DFT results

Calculations on tetragonal Rh3Ni3Ru2Al8 (P4/mmm) (P4/mmm chemical order, 67% hetero-pairs) with LDA (remark: doubtful: it includes the strain energy of another functional's geometry) yield a heat of formation of -0.84 eV per atom.

Calculations on trigonal PbMn5S6 (P3m1) with LDA yield an average DOS within approximately ±0.4 eV of the Fermi level of 0.472 states/eV per atom, a spin polarisation near the Fermi level of -23.98 % and a largest local spin magnetic moment μ_spin of 4.647 μB.

Calculations on rhombohedral FrCrTe2 (R-3m) (lattice fixed to that of FrCrSe2) with r²SCAN yield an incompressibility of 83 GPa.

Calculations on orthorhombic Hf2PdN (Cmcm) (+3% axial strain in the [100] direction) with r²SCAN yield a unit-cell edge length a of 3.273 Å, a b-axis length of 16.56 Å, a c lattice constant of 4.473 Å, a theoretical density of 13.08 g/cc, a mean nearest-neighbour (NN) spacing of 2.368 Å and a shortest center-to-vertex distance in the Pd coordination polyhedron of 2.685 Å.

With PET-MAD-S 1.6 (machine-learned potential), we obtain for hexagonal TlCuSe (P6_3/mmc) (remark: without LO-TO splitting) a maximum zone-center phonon frequency (no LO-TO splitting) of 210 cm⁻¹.

With r²SCAN, we obtain for hexagonal Sc3RuIr2Ga3 (P-62m) a heat of formation of -0.86 eV per atom.

Calculations on C44H34N2S6 (P-1) with rVV10 yield a min. optical phonon freq. at Γ (imag. as negative) of 14.49 cm⁻¹.

With HSE06, we obtain for Mg4Au3Sn (R-3m) (on the lattice of Mg4Au3Ga) a calculated band gap of 0.00 eV.